Computed values

Pm2Zr2O7 (space group P21) by HSE06 (remark: 4f levels left out) -> calculated E_g (direct) 5.55 eV
Ca8Ni15SiO24(O2)8 (space group Pm) by r2SCAN+U -> mean atomic volume 12.8 Å³ per atom
RbGaSe2 (space group C2/c) by r2SCAN+rVV10 -> mass density 4.21 g/cm3, energy relative to competing phases 43 meV per atom, crystal binding energy relative to isolated atoms 3.42 eV per atom
CaMgGaTaO6 (space group Pc) by r2SCAN -> formation energy -2.88 eV per atom
Ca9Sc2O12 (space group C2/m) by HSE06 (on a learned potential's structures, which DFT didn't relax again where its forces were small, with any size correction from that potential's own relaxations, and in HSE06's lattice) (remark: here with no correction for the supercell's size) -> HSE06 diffusion barrier for interstitial copper along the most favourable path 4.58 eV
B2SO6 (space group Cc) by r2SCAN+rVV10 -> formation energy -1.98 eV per atom
Y3Ni2Cu9 (space group Immm) by r2SCAN, from the Fermi surface -> mean free-carrier plasma frequency ω_pl 3.75 eV
Au2HfAl (space group Fm-3m) by r2SCAN -> mass density 14.02 g/cm3, energy relative to competing phases 51 meV per atom, crystal binding energy relative to isolated atoms 4.72 eV per atom, N(E_F) 0.26 per eV per atom